## AgAlO2 in P63/mmc, +3% uniaxial strain along [0001]
r2SCAN results
lowest optical phonon at the zone centre (negative if imaginary): 57.96 cm⁻¹
mean electronic relative permittivity: 5.473
long-wavelength refractive index (mean over directions): 2.340
birefringence (extraordinary less ordinary index): 0.011

## RhMgSi in P-62m, hexagonal
PBEsol results
remark: doubtful
phonon-limited resistivity at 300 K: 61.2 μΩ cm